Computed values

Formula, Symmetry, Functional, Result
Pd3ZnSb, P21/m, r2SCAN meta-GGA, formation energy -0.43 eV atom⁻¹
Zr3ZnGa3, C2/m, r2SCAN meta-GGA, stiffness coefficient c46 -1.6 GPa
MgMn2O4, Cc, HSE06 hybrid DFT, largest magnitude of the magnetisation integrated over one Mn-centred atomic sphere 3.98 μ_B; largest magnitude of the magnetisation integrated over one O-centred atomic sphere 0.13 μ_B
Mg3SeO6, R-3, r2SCAN meta-GGA, stiffness coefficient c15 23.9 GPa
MgPd2In2, P-3m1, r2SCAN meta-GGA, real part of the dielectric constant at a wavelength of 633 nm -2.2; ε2 at 633 nm 7.7
TiFePt6, P4/mmm, r2SCAN meta-GGA, formation energy -0.63 eV atom⁻¹
C4H5O3F3, P-1, r2SCAN+rVV10, ratio of bulk modulus to shear modulus 1.89; longitudinal sound velocity 3.64 km s⁻¹; transverse acoustic velocity 2.03 km s⁻¹; vm 2.26 km s⁻¹; T_Debye 319 K; minimum lattice thermal conductivity 0.97 W m-1 K-1
KPb2YBr8, P2/m, r2SCAN+rVV10, me* 0.72 m₀